DFT results

* ScZrAl (I4mm): PBEsol lowest q = 0 optical phonon frequency ν_opt (minus sign if imaginary) 175.1 1/cm
* SrIrCoO6 (P312): PET-OMat-S (machine-learned potential) lowest q = 0 optical phonon frequency ν_opt (minus sign if imaginary) 112.9 1/cm
* RuAsSe (P21): PBEsol lowest q = 0 optical phonon frequency ν_opt (minus sign if imaginary) 114.9 1/cm
* In5Sn2 (C2/m): PBEsol lowest q = 0 optical phonon frequency ν_opt (minus sign if imaginary) 34.78 1/cm
* LiTaCoAl (F-43m): PBEsol lowest q = 0 optical phonon frequency ν_opt (minus sign if imaginary) 220.9 1/cm
* Al2BP2As (I-4m2): PET-MAD-S 1.6+D3(BJ) (machine-learned potential) lowest q = 0 optical phonon frequency ν_opt (minus sign if imaginary) 110.8 1/cm
* Cu2InAlS4 (I-42m): PBEsol lowest q = 0 optical phonon frequency ν_opt (minus sign if imaginary) 69.82 1/cm
* RuCo2Ni2Al5 (Cm): MACE-MPA-0 (machine-learned potential) lowest q = 0 optical phonon frequency ν_opt (minus sign if imaginary) 106.0 1/cm
* Ti6MoCu (I4/mmm): EAM (force field) (remark: doubtful: it relaxed to a cell whose proportions differ from the given one's by over 8%) lowest q = 0 optical phonon frequency ν_opt (minus sign if imaginary) 127.3 1/cm
* Rb2ZnAsH (P21/m): PET-OMat-S (machine-learned potential) lowest q = 0 optical phonon frequency ν_opt (minus sign if imaginary) 41.82 1/cm
* Cu2GeS2Se (Imm2): SevenNet-0 (machine-learned potential) lowest q = 0 optical phonon frequency ν_opt (minus sign if imaginary) 61.84 1/cm
* ZrSnS3Se (Pmn21): PET-OMat-S+D3(BJ) (machine-learned potential) lowest q = 0 optical phonon frequency ν_opt (minus sign if imaginary) 26.35 1/cm
* SrRuRhP2 (I-4m2): PBEsol lowest q = 0 optical phonon frequency ν_opt (minus sign if imaginary) 95.60 1/cm
* VPt2SSe5 (Cm): rVV10 lowest q = 0 optical phonon frequency ν_opt (minus sign if imaginary) 52.77 1/cm
* Sr3Cu2In4 (C2/m): PET-MAD-S 1.6 (machine-learned potential) lowest q = 0 optical phonon frequency ν_opt (minus sign if imaginary) 43.22 1/cm
* SrAg2GaGe (I4mm): MACE-MPA-0 (machine-learned potential) lowest q = 0 optical phonon frequency ν_opt (minus sign if imaginary) 53.01 1/cm